Simulation summary

HSE06 on r2SCAN geometries predicts that a Zn atom (bonded to 4 O; to 5 O without the defect; 3.48 Å from the defect) at an O vacancy holding one H (charge +1; as H on metal; the missing O was bonded to 1 In, 1 Ga and 2 Zn; nearest metals Ga at 1.9 Å, Zn at 2.3 Å, Zn at 2.4 Å, In at 2.5 Å and Zn at 3.2 Å) in amorphous InGaZnO4 (remark: such values missed their lab check; a learned potential made the glass) has a ⁶⁷Zn quadrupole coupling constant (C_Q) of 12.8 MHz.